DFT results

Crystal; Case; Method; Remark; Core-level Pd 3d5/2 binding energy (from the Fermi level, calibrated to one measured line) [eV]; Core-level Pd 3d5/2 binding-energy shift (relative to the substrate's own line) [eV]; Initial-state part of the Pd 3d5/2 shift (relative to the substrate's own line) [eV]; Final-state (screening) part of the Pd 3d5/2 shift (relative to the substrate's own line) [eV]
bare Pd(111) slab; "surface Pd atom (bonded to 9 Pd, and to Cl of the adsorbate; level with the adsorbate-free surface's top heavy atom; one of 6 alike) beside reacted Si2Cl6 (split into Cl3Si (on Pd), 2 × Cl (on Pd) and ClSi (on Pd)), surface concentration Γ = 0.95 nm⁻²"; r2SCAN ΔSCF on r2SCAN+rVV10 geometries; "its lab check passed, but had no case like this; other products may be lower"; 335.00; -0.09; -0.21; 0.12